Simulation summary

orthorhombic RbGeBr3 (P212121)
functional: HSE06
calculated band gap Eg: 3.72 eV
experiment: RbGeBr3 (perovskite): band gap = 2.74 eV

rhombohedral Ba3Ho2O6 (R-3c), compare: mixture
functional: LDA against the same mixture
LDA energy relative to the mixture of competing phases: 18 meV/atom

monoclinic AsHBr2 (P21)
functional: rVV10
atomic volume: 23.8 Å^3/atom

triclinic MgFe2SiO6 (P-1)
functional: PBE
magnetic energy difference ΔE = E_other − EFM (lowest-energy other order): -367 meV per magnetic atom